{"formula": "Na2FeO3", "sg": "Cmc2_1, no. 36", "xc": "PW91", "net spin moment [μ_B/atom]": 0.0}
{"formula": "Ta2O5", "sg": "Cmmm, no. 65", "case": "-0.8% uniaxial strain parallel to [100]", "xc": "DFT-PBEsol", "remark": "doubtful", "electron band mass [m₀]": 0.40}
{"formula": "Fe5Co4Ni", "sg": "P4/mmm", "case": "+1% biaxial strain in the (001) plane", "xc": "DFT-PBEsol", "mean atomic volume [Å³ per atom]": 11}
{"formula": "TiO2(B)", "sg": "C2/m", "case": "+3.6% uniaxial strain along [001], other dimensions held", "xc": "GFN1-xTB (tight binding)", "theoretical Eg (direct) [eV]": 2.134, "experiment": "unstrained TiO2 (anatase, I41/amd): smallest direct gap = 3.5 eV"}